Computed values

Q: What does WC give for the (111) surface plane of fluorite-type PtSn$_2$ (t$_{film}$ = 7.4 Å)?
A: The work function is 4.2 eV.

Task: estimate the GGA-PBEsol result for the (100) surface plane of monoclinic intermetallic Ag$_2$In$_5$ (C2/m, #12) (t$_{film}$ = 5.0 Å).
Answer: work function 4.0 eV

Task: estimate the GGA-PBEsol result for the (010) surface plane of orthorhombic intermetallic Ru$_5$Pt (Pmmn, #59) (t$_{film}$ = 6.4 Å).
Answer: work function 5.4 eV

Q: What does GGA-PBE give for the (110) surface of BaHfZn2 (P4/mmm) (7.5 Å film)?
A: The work function is 2.8 eV.

Q: What does r²SCAN give for the (010) surface plane of monoclinic PtNiGe$_2$ (platinum nickel germanide) (P2$_1$/c, #14) (t$_{film}$ = 14.8 Å)?
A: The work function is 4.7 eV.

Task: estimate the GGA-PBE result for the (010) surface plane of monoclinic intermetallic Au$_3$In$_2$Bi (C2/m, #12) (t$_{film}$ = 8.1 Å).
Answer: work function 4.1 eV

In experiments on NiSi2 (Fm-3m), the work function is 5.03 eV.
Task: estimate the r²SCAN result for the (111) surface plane of fluorite-type nickel disilicide (t$_{film}$ = 15.6 Å).
Answer: work function 4.7 eV

Q: What does DFT-LDA give for a (001) film of NaHg (about 8 Å thick, with Ga for the outermost Hg)?
A: The work function is 3.5 eV.

Experiment gives Rh (Fm-3m) a work function of 4.98 eV (thermionic emission).
Q: What does SCAN give for the (10$\bar{1}$1) surface plane of hexagonal close-packed rhodium (t$_{film}$ = 12.3 Å)?
A: The work function is 5.1 eV.

Task: estimate the r²SCAN result for a 2D sheet of 1T-platinum diselenide (5L).
Answer: work function 4.8 eV

Task: estimate the GGA-PBEsol result for the (110) surface plane of monoclinic intermetallic Ni$_3$In$_2$Bi$_2$ (C2/m, #12) (t$_{film}$ = 7.9 Å).
Answer: work function 4.2 eV

Q: What does GGA-PBEsol give for the (110) surface of TaV4 (C2/m) (4.1 Å film)?
A: The work function is 4.3 eV.

Q: What does r²SCAN give for iodine on the tellurium site (3-fold site) in a sheet of Ge1 In2 Te4 (1/16 substitution) (remark: doubtful)?
A: The work function is 5.1 eV.

Q: What does GGA-PBE give for the (100) surface plane of tetragonal Ge1 Mo1 Si1 (I4mm, #107) (t$_{film}$ = 6.6 Å)?
A: The work function is 4.6 eV.

Task: estimate the GGA-PBE result for the (010) surface plane of orthorhombic PtPdSi$_2$ (platinum palladium silicide) (Pmc2$_1$, #26) (t$_{film}$ = 12.2 Å).
Answer: work function 4.8 eV

Q: What does WC give for the (11$\bar{2}$0) surface plane of hexagonal intermetallic AgAl (P$\bar{6}$m2, #187) (t$_{film}$ = 10.2 Å)?
A: The work function is 4.1 eV.